DFT results

Compound & Case & Functional & Remark & Bader charge on Al in the ground state [e] & Al Bader charge (core-hole state, incl. hole charge) [e] \\
\hline
bare Al(111) surface & surface Al atom (bonded to 8 Al, and to F of the adsorbate; level with the adsorbate-free surface's top heavy atom) beside the adsorbed product of the step WF5* → WF4* + F* (earlier: WF6 dissociates at its bond to F), surface coverage 0.91 nm⁻² & r²SCAN on r²SCAN+rVV10 geometries & not fully relaxed in its magnetic state; may be in another magnetic state; the product may have lower forms & 0.45 & -0.72 \\